DFT results

When neutral Si_{Hf} in ordered Hf0.5Ti0.5Si2 (space group Amm2) (supercell size: 30 atoms) is calculated with DFT-PBE, the average outward breathing displacement of the defect's nearest neighbours is -0.036 Å and the maximum host-atom displacement is 0.156 Å.
When neutral In_{Sb} (site 1 of 2) in ordered InP0.25As0.25Sb0.5 (space group R3m) (supercell size: 32 atoms) is calculated with DFT-PBEsol, the average outward breathing displacement of the defect's nearest neighbours is -0.032 Å and the maximum host-atom displacement is 0.092 Å.
When neutral V_{O} (site 3 of 4) in HfO4W (space group P21) (supercell size: 24 atoms) is calculated with DFT-PBEsol, the average outward breathing displacement of the defect's nearest neighbours is 0.050 Å and the maximum host-atom displacement is 0.189 Å.
When neutral V_{Co} in Co2NiSi6 (space group P-3m1) (supercell size: 36 atoms) is calculated with DFT-PBEsol, the average outward breathing displacement of the defect's nearest neighbours is -0.054 Å and the maximum host-atom displacement is 0.167 Å.
When neutral V_{Se} (site 2 of 6) in ordered Hf0.25Zr0.75S0.5Se1.5 (space group Pm) (supercell size: 24 atoms) is calculated with PBE+D3(BJ), the average outward breathing displacement of the defect's nearest neighbours is 0.041 Å and the maximum host-atom displacement is 0.077 Å.
When neutral V_{Cd} in ordered Cd0.5Hg0.5S0.5Se0.5 (space group P3m1) (supercell size: 36 atoms) is calculated with DFT (r2SCAN), the average outward breathing displacement of the defect's nearest neighbours is -0.222 Å and the maximum host-atom displacement is 0.227 Å.
When a neutral Sn vacancy in SnSi3Ge4 (space group Amm2) (32-atom cell) is calculated with DFT-PBE, the average outward breathing displacement of the defect's nearest neighbours is -0.323 Å and the maximum host-atom displacement is 0.597 Å.
When neutral S_{P} in Au3PS3 (space group R3c) (supercell size: 28 atoms) is calculated with DFT-PBEsol, the average outward breathing displacement of the defect's nearest neighbours is 0.134 Å and the maximum host-atom displacement is 0.427 Å.
When neutral Mo_{Te} (site 5 of 7) in ordered MoSe0.25Te1.75 (space group P3m1) (supercell size: 36 atoms) is calculated with rev-vdW-DF2, the average outward breathing displacement of the defect's nearest neighbours is -0.183 Å and the maximum host-atom displacement is 0.183 Å.
We ran DFT-PBEsol on a neutral Ge-on-Si antisite (site 2 of 2) in Ge3Si3N8 (space group C2) (28-atom cell) and found that its average outward breathing displacement of the defect's nearest neighbours is 0.090 Å and its maximum host-atom displacement is 0.093 Å.
We ran DFT-PBEsol on a neutral P-on-Sb antisite in In3PSb2 (space group Cm) (30-atom cell) and found that its average outward breathing displacement of the defect's nearest neighbours is -0.203 Å and its maximum host-atom displacement is 0.226 Å.
When neutral V_{Be} in BeCo2O3 (space group Imm2) (supercell size: 30 atoms) is calculated with DFT-PBE, the average outward breathing displacement of the defect's nearest neighbours is 0.325 Å and the maximum host-atom displacement is 0.361 Å.
When neutral V_{Te} (next to 3 Ti) in TaTe4Ti (space group P-3m1) (supercell size: 24 atoms) is calculated with PBE+D3(BJ), the average outward breathing displacement of the defect's nearest neighbours is 0.080 Å and the maximum host-atom displacement is 0.081 Å.
When neutral In_{Ni} in In3Ni2 (space group P-3m1) (supercell size: 30 atoms) is calculated with DFT (LDA), the average outward breathing displacement of the defect's nearest neighbours is 0.098 Å and the maximum host-atom displacement is 0.238 Å.
We ran DFT-PBE on a neutral O vacancy (4-fold site) in Ca4Al6O13 (space group I-43m) (46-atom cell) and found that its average outward breathing displacement of the defect's nearest neighbours is 0.132 Å and its maximum host-atom displacement is 0.132 Å.
We ran DFT-PBE on neutral V_{Al} in ordered Sc0.75Al0.25N (space group I4/mmm) (supercell size: 32 atoms) and found that its average outward breathing displacement of the defect's nearest neighbours is 0.200 Å and its maximum host-atom displacement is 0.201 Å.
When neutral V_{N} (next to 6 Sc) in InN5Sc2Y2 (space group R-3m) (supercell size: 30 atoms) is calculated with DFT (r2SCAN), the average outward breathing displacement of the defect's nearest neighbours is 0.119 Å and the maximum host-atom displacement is 0.122 Å.
We ran DFT-PBE on a neutral Ba vacancy in double perovskite Ba2NiMoO6 (space group Fm-3m) (30-atom cell) and found that its average outward breathing displacement of the defect's nearest neighbours is 0.046 Å and its maximum host-atom displacement is 0.285 Å.
When neutral V_{C} in CGeSi4 (space group Imm2) (supercell size: 30 atoms) is calculated with DFT (LDA), the average outward breathing displacement of the defect's nearest neighbours is 0.000 Å and the maximum host-atom displacement is 0.322 Å.
When neutral V_{La} in lanthanum oxyselenide (space group C2/m) (biaxial ε∥ = +1% on (10-10), 30 atoms/cell) is calculated with DFT-PBEsol, the average outward breathing displacement of the defect's nearest neighbours is 0.347 Å and the maximum host-atom displacement is 0.408 Å.
We ran DFT-PBE on neutral V_{O} (3-fold site) in monoclinic hafnia (space group P21/c) (supercell size: 24 atoms) and found that its average outward breathing displacement of the defect's nearest neighbours is -0.017 Å and its maximum host-atom displacement is 0.069 Å.
When neutral V_{Ge} in GeSi2 (space group C2/m) (supercell size: 36 atoms) is calculated with DFT-PBEsol, the average outward breathing displacement of the defect's nearest neighbours is -0.239 Å and the maximum host-atom displacement is 0.292 Å.
We ran DFT-PBEsol on neutral V_{Ga} (4-fold site) in AlGaO3 (space group P1) (supercell size: 30 atoms) and found that its average outward breathing displacement of the defect's nearest neighbours is 0.009 Å and its maximum host-atom displacement is 0.140 Å.
When neutral V_{Sn} in chalcopyrite-type zinc tin antimonide (supercell size: 32 atoms) is calculated with DFT-PBEsol, the average outward breathing displacement of the defect's nearest neighbours is -0.487 Å and the maximum host-atom displacement is 0.498 Å.